Q: What does TASK give for an O vacancy with added N near the interface of amorphous Al2O3 on amorphous SiO2 (0.6 Å into the amorphous Al2O3 from interface 1) (remark: one site in one model; one charge is only metastable; an unsure charge correction; the same calculation in HSE06 missed its lab check)?
A: The trap energy ET − EV for the +3/+2 transition, with respect to the a-Al2O3 valence band is -1.22 eV.